Calculated properties

According to PBEsol, cleavage through a sheet of interstitial B in the (0001) plane of Co (P63/mmc) (4.78 B per nm² or 1 per 4 primitive cells of the plane, neutral cell, cut between atomic planes 1.98 Å apart) (remark: not checked against measurements; a lower form of the guests in the crystal wasn't tried) has a change in relaxed work of separation per B atom (bulk-to-surface segregation energy, negative if embrittling) of -0.02 eV, a relaxed (W_sep − W_sep,pure)/W_sep,pure of -0.3 % and a relaxed work of separation W_sep (both surfaces combined) of 5.05 J/m^2.